Calculated properties

With binary-encounter-Bethe (BEB) theory on G0W0 levels//ωB97X-D3(BJ), we obtain for gaseous Rh(allyl) (name: (allyl)rhodium) (remark: not checked against measurements) a Maxwellian electron-impact ionization rate coefficient at Te = 2 eV of 1.9e-15 m³/s, a Maxwellian electron-impact ionization rate coefficient at Te = 3 eV of 9.2e-15 m³/s, a Maxwellian electron-impact ionization rate coefficient at Te = 5 eV of 4e-14 m³/s and a Maxwellian electron-impact ionization rate coefficient at Te = 10 eV of 1.6e-13 m³/s.